DFT results

Task: estimate the DFT-r2SCAN result for S_i in NiAl (Pm-3m, No. 221) (lowest-energy site, S coordinated by 4 Ni and 2 Al).
Answer: minimum S-Ni distance 2.03 Å, minimum S-Al distance 2.11 Å and distance from S to the nearest ideal Ni lattice site 1.49 Å